First-principles data

When neutral antisite calcium on the magnesium sublattice (next to 2 Ca, 3 In and 5 Mg) in In₄Mg₇Ca₃ (space group P-1) (28-atom supercell, elemental reference states) is calculated with TM (remark: doubtful: it includes the strain energy of another functional's geometry), the formation energy E_f is 0.20 eV.
We ran r²SCAN on a (001)-oriented surface of NiSbO₂ (space group C222₁) (9.8 Å thick) and found that its work function is 5.14 eV.
We ran r²SCAN-L on Heusler GaCo₂Fe and found that its density of states N(E) averaged over approximately EF ± 0.4 eV is 0.367 states/eV per atom, its spin polarisation in the vicinity of the Fermi level is 13.02 % and its largest on-site spin moment is 2.785 μB.
We ran r²SCAN on a (110)-oriented surface of AlAg₂Y (space group Fm-3m) (9.5 Å thick) and found that its average distance from each atom to its closest neighbor is 2.833 Å, its slab thickness d between the centres of the outermost atoms is 7.754 Å and its shortest interatomic distance is 2.742 Å.
We ran LDA on tin incorporated on the antimony sublattice (3-fold site) in YSb₄Te₇ (space group P-3m1) (1 out of 12) and found that its density of states N(E) averaged over approximately EF ± 0.4 eV is 0.347 states/eV per atom.
We ran rVV10 on HfZrS2Se2 (space group Cm) and found that its volume is 24.5 Å^3/atom.
We ran HSE on aluminum incorporated on the silicon sublattice (next to 2 C) in SnSi₄C₂Ge₃ (space group Cm) (1 out of 12) and found that its density of states N(E) averaged over approximately EF ± 0.4 eV is 0.078 states/eV per atom.
When AuPd₂Ba₅ (space group Fmmm) is calculated with r²SCAN, the cell parameter a is 12.01 Å, the b-axis lattice constant is 12.01 Å and the cell length c is 16.05 Å.
We ran optB86b-vdW on MgSc3Ru2 (space group P4/mmm) and found that its calculated VBM–CBM gap is 0.00 eV.
We ran vdW-DF3-opt2 on germanium incorporated on the gallium sublattice in GaTi₃ (space group Pm-3n) (1 out of 8) (remark: doubtful: it includes the strain energy of another functional's geometry) and found that its substitutional energy is -0.40 eV.
When a (110)-oriented surface of Al₅CuIr₄ (space group P4/mmm) (8.4 Å thick) is calculated with HISS, the calculated VBM–CBM gap is 0.00 eV.
When lead incorporated on the silicon sublattice in 1T-SiTe₂ (space group P-3m1) (1 out of 9) is calculated with vdW-DF-C09 (remark: doubtful: it includes the strain energy of another functional's geometry), the substitutional energy is 0.48 eV.